First-principles data

compound & space group & system & functional & remark & substitution energy [eV] \\
\hline
MoO$_3$-II & P2$_1$/m, monoclinic & Cd$_{Mo}$ center, 1 out of 8 & rMS-RPBEl & doubtful: it includes the strain energy of another functional's geometry & 9.86 \\
HfZr$_2$SnS$_8$ & P3m1, trigonal & Cl$_{S}$ center (site 1 of 8), 1 out of 24 & rVV10 & doubtful & -0.35 \\
W$_2$Cr$_2$CN$_3$ & P$\bar{6}$m2, hexagonal & Si$_{C}$ center, 1 out of 4 & DFT (r2SCAN) & doubtful & 1.43 \\
Sn$_5$Te$_6$ & C2/m, monoclinic & Sb$_{Sn}$ center (site 1 of 3), 1 out of 15 & PET-OMAD-S (machine-learned potential) & doubtful: it includes the strain energy of another functional's geometry & 0.25 \\